Formula; Symmetry; System; Method; Remark; Result
ZrPd5Ag2; I4/mmm; neutral Ag-on-Zr antisite, 32-atom cell; SG4; -; density of states within about 0.4 eV of the Fermi level 0.556 states/eV per atom
TaNb2W2Si10; Fmmm; -; vdW-DF-cx; -; density of states within about 0.4 eV of the Fermi level 0.242 states/eV per atom
tetragonal Hf2Cu2Ga; No. 127; -; r2SCAN-L; -; density of states within about 0.4 eV of the Fermi level 0.589 states/eV per atom
rhombohedral Pt2BiSe3; No. 166; -; rVV10; -; density of states within about 0.4 eV of the Fermi level 0.477 states/eV per atom
CsCl-type CoSi; Pm-3m; Cu substituting for Co, 1 in 16; MS-B86bl; -; "density of states within about 0.4 eV of the Fermi level 0.495 states/eV per atom; spin polarisation near the Fermi level -57.65 %; net spin moment of the cell 12.64 μB; largest spin moment on one atom 0.929 μB"
rhombohedral Zr5P2S4; No. 166; -; r2SCAN+D3(BJ); -; density of states within about 0.4 eV of the Fermi level 0.345 states/eV per atom
trigonal Pt3Au2; No. 164; neutral platinum vacancy defect (next to 6 Au and 6 Pt), 35-atom cell; DFT (PBEsol); -; density of states within about 0.4 eV of the Fermi level 0.985 states/eV per atom
tetragonal LaNb2Al4; No. 139; tantalum-on-niobium substitution, 1 in 8; r2SCAN+SOC; -; density of states within about 0.4 eV of the Fermi level 0.671 states/eV per atom
hexagonal niobium ditelluride; No. 187; -; HSE06+D3(BJ); -; density of states within about 0.4 eV of the Fermi level 0.659 states/eV per atom
HfNi2ZnAl4; I4/mmm; -; TM; -; density of states within about 0.4 eV of the Fermi level 0.381 states/eV per atom
orthorhombic NbWMo2Si2Ge6; No. 44; -; DFT-LDA; -; "density of states within about 0.4 eV of the Fermi level 0.293 states/eV per atom; energy of mixing from WMoSiGe3 and NbMoSiGe3 in the Amm2 structure -0.986 meV/atom"
Na3N; Pm-3m; neutral N vacancy, 32-atom cell; optB88-vdW; -; density of states within about 0.4 eV of the Fermi level 0.240 states/eV per atom
B20 nickel monosilicide; No. 198; tin-on-silicon substitution, 1 in 16; HSE06 hybrid DFT; -; density of states within about 0.4 eV of the Fermi level 0.256 states/eV per atom
rhombohedral Mo2Ru4CuAl; No. 166; neutral molybdenum vacancy defect, 32-atom cell; r2SCAN meta-GGA; -; density of states within about 0.4 eV of the Fermi level 0.545 states/eV per atom
hP16-tungsten triboride; No. 194; oxygen-on-boron substitution, 1 in 36; OFR2; -; density of states within about 0.4 eV of the Fermi level 0.138 states/eV per atom
triclinic LaAu10Ag2; No. 2; lithium-on-silver substitution, 1 in 4; r2SCAN meta-GGA; -; density of states within about 0.4 eV of the Fermi level 0.279 states/eV per atom
monoclinic MgTi5Ni6; No. 12; silver-on-titanium substitution (site 2 of 3), 1 in 10; mBEEF; -; density of states within about 0.4 eV of the Fermi level 0.811 states/eV per atom
tetragonal Ca2Pt7ZnP3; No. 119; palladium-on-platinum substitution (site 1 of 4), 1 in 14; r2SCAN+SOC; -; density of states within about 0.4 eV of the Fermi level 0.308 states/eV per atom
cubic LiBa2RuO6; No. 225; -; DFT-LDA; -; "density of states within about 0.4 eV of the Fermi level 0.547 states/eV per atom; largest spin moment on one atom 0.000 μB"
trigonal Pt5S5Se3Te2; No. 156; iodine-on-selenium substitution (site 1 of 3), 1 in 9; MS-PBEl; -; density of states within about 0.4 eV of the Fermi level 0.305 states/eV per atom
CdO; Fm-3m; -; DFT (PBEsol); doubtful: the average over energy may be far from the value at the Fermi level itself, and can even change the other way; density of states within about 0.4 eV of the Fermi level 0.274 states/eV per atom
monoclinic Mo2Re2S5Te3; No. 6; neutral rhenium vacancy defect (4-fold site), 48-atom cell; optB88-vdW; -; density of states within about 0.4 eV of the Fermi level 0.364 states/eV per atom
tetragonal ScRhPt2; No. 123; neutral platinum on the scandium site, 32-atom cell; r2SCAN meta-GGA; -; density of states within about 0.4 eV of the Fermi level 0.807 states/eV per atom
cubic ScCoGa3; No. 221; neutral scandium on the gallium site (14-fold site), 30-atom cell; r2SCAN meta-GGA; -; density of states within about 0.4 eV of the Fermi level 0.536 states/eV per atom
triclinic Ni8SnAs2; No. 2; -; HSE12s; -; density of states within about 0.4 eV of the Fermi level 0.364 states/eV per atom
tetragonal Pd6CuIn; No. 123; platinum-on-palladium substitution (next to 2 Cu, 2 In and 8 Pd), 1 in 24; r2SCAN meta-GGA; -; density of states within about 0.4 eV of the Fermi level 0.827 states/eV per atom
SrAgAl6; P4/mmm; -; rSCAN; -; density of states within about 0.4 eV of the Fermi level 0.250 states/eV per atom
rhombohedral Hf3TiVN5; No. 160; neutral titanium on the hafnium site (site 3 of 3), 40-atom cell; r2SCAN meta-GGA; doubtful: the cells may differ in a second way, such as a distortion that only some of them made, so their differences needn't come from the stated change; density of states within about 0.4 eV of the Fermi level 0.401 states/eV per atom
MoAlB4; Immm; S substituting for B, 1 in 16; SCAN+rVV10; -; density of states within about 0.4 eV of the Fermi level 0.248 states/eV per atom
auricupride (AuCu3); -; rhodium-on-copper substitution, 16.7% Rh; DFT-LDA; -; density of states within about 0.4 eV of the Fermi level 0.443 states/eV per atom
orthorhombic Pt3AgCu8; No. 47; iron-on-platinum substitution (next to 12 Cu), 1 in 12; DFT (PBEsol); -; "density of states within about 0.4 eV of the Fermi level 0.479 states/eV per atom; spin polarisation near the Fermi level -18.13 %; net spin moment of the cell 3.519 μB; largest spin moment on one atom 2.928 μB"
orthorhombic NaAuGe; No. 44; -; HSE12; -; density of states within about 0.4 eV of the Fermi level 0.221 states/eV per atom